First-principles data

monoclinic ZrSc₂Ba₃SO₈ (C2/m) | MACE-MPA-0 (machine-learned potential) | formation enthalpy: -2.97 eV per atom
hexagonal CdSrSi (P6₃/mmc) | DFT-r2SCAN | formation enthalpy: -0.44 eV per atom
trigonal BiSn₃SbSe₆ (P312) | DFT (LDA) | formation enthalpy: -0.25 eV per atom
Mo3As2P (R32) | DFT (LDA) | formation enthalpy: -0.45 eV per atom
GeSi5C6 (P31m) | DFT-r2SCAN | formation enthalpy: -0.24 eV per atom
rhombohedral GaSrB₂S₆ (R3̄) | DFT-PBEsol | formation enthalpy: -0.66 eV per atom
monoclinic Cu₂AuPt₂ (C2/m) | DFT-PBEsol | formation enthalpy: -0.05 eV per atom
tetragonal Ca₂AsCl (P4/mmm) | MS0 | formation enthalpy: -1.73 eV per atom
tetragonal CuSc₂Mg (P4/mmm) | DFT (LDA) | formation enthalpy: -0.15 eV per atom
orthorhombic SnInAg (Ima2) | DFT-PBEsol | formation enthalpy: -0.04 eV per atom
rhombohedral GaPd₃Ca₂ (R3̄m) | WC | formation enthalpy: -0.82 eV per atom
tetragonal ZnSrGeS₄ (I4̄) | vdW-DF-cx | formation enthalpy: -1.18 eV per atom
CsHg2GaSe4 (I222) | r2SCAN+D3(BJ)-ATM | formation enthalpy: -0.70 eV per atom
trigonal Y₃Sb₂S (P3̄m1) | DFT-r2SCAN | formation enthalpy: -1.67 eV per atom
rhombohedral Sn₂HfSe₆ (R3̄) | BEEF-vdW | formation enthalpy: -0.60 eV per atom
Cd8S5Te3 (P3m1) | DFT-PBEsol | formation enthalpy: -0.50 eV per atom
monoclinic Al₂B₂PAs₃ (Cm) | DFT-PBEsol | formation enthalpy: -0.07 eV per atom
tetragonal AlGa₂InP₄ (I4̄2m) | DFT-r2SCAN | formation enthalpy: -0.53 eV per atom
CrRu2In (R-3m) | DFT-HSE06 (remark: not the ground state; doubtful) | formation enthalpy: 0.06 eV per atom
tetragonal SnPd₅Ge (P4/mmm) | optB88-vdW | formation enthalpy: -0.48 eV per atom
cubic PdCaTe (F4̄3m) | MS1 | formation enthalpy: -1.09 eV per atom
orthorhombic Au₂Cs₃I (Immm) | DFT (LDA) | formation enthalpy: -0.68 eV per atom
cubic AlIrHfBa (F4̄3m) | DFT-PBEsol | formation enthalpy: 0.07 eV per atom
NbSi (P213) | OFR2 (remark: doubtful: it includes the strain energy of another functional's geometry) | formation enthalpy: -0.46 eV per atom
tetragonal SnAuIn (I4/mmm) | vdW-DF3-opt2 | formation enthalpy: -0.09 eV per atom
HfV2Al4 (I4/mmm) | DFT-PBEsol | formation enthalpy: -0.33 eV per atom
tetragonal Al₄Pd₅Sc (P4/mmm) | DFT-PBEsol | formation enthalpy: -0.90 eV per atom
monoclinic Cd₂Ca₃P₄ (C2/m) | DFT-PBEsol | formation enthalpy: -0.80 eV per atom
tetragonal AlWTaTi (P4mm) | DFT-PBEsol | formation enthalpy: -0.22 eV per atom
Y10PN (P2/m) | PET-OMAD-S (machine-learned potential) | formation enthalpy: -0.51 eV per atom
hexagonal MoP | RPA@r2SCAN | formation enthalpy: -0.67 eV per atom
monoclinic GaInAs₂O₈ (C2) | DFT-r2SCAN | formation enthalpy: -1.56 eV per atom